1. beta-Si3N4, vacancy–vacancy complex (Va_Si–Va_N), N site type: 3 × Si at mean 1.73 Å, spin polarization 2 μB at q = +1 and 1 μB at q = 0: HISS (remark: the carrier changes its orbital on the way; such barriers missed their lab check, and real ones can be far lower) Marcus-theory energy barrier to hole capture, initial charge 0 0.07 eV
2. cubic InP in F-43m, Ga at the P position (Ga_P), M_tot = 2 μ_B at q = 0, M_tot = 1 μ_B at q = -1: DD-r²SCAN (remark: the spin is unsure; the carrier changes its orbital on the way; such barriers missed their lab check, and real ones can be far lower) Marcus activation energy for electron capture by the defect in charge state 0 0.18 eV, Marcus-theory energy barrier to hole capture, initial charge -1 0.31 eV
3. baddeleyite-type HfO2, Li at the Hf position (Li_Hf), M_tot = 2 μ_B at q = +1, M_tot = 1 μ_B at q = 0: hybrid DFT (HSE06) (remark: the same atoms are lower as another defect; from an extrapolated curve; such barriers missed their lab check, and real ones can be far lower) Marcus activation energy for electron capture by the defect in charge state +1 2.49 eV
4. 4H-SiC in P63mc, Cl at the C position (Cl_C), at the h site of C, total magnetic moment 0 μ_B for q = +1 and 1 μ_B for q = 0: HISS (remark: the spin is unsure; such barriers missed their lab check, and real ones can be far lower) Marcus activation energy for electron capture by the defect in charge state +1 0.00 eV, Marcus-theory energy barrier to hole capture, initial charge 0 1.52 eV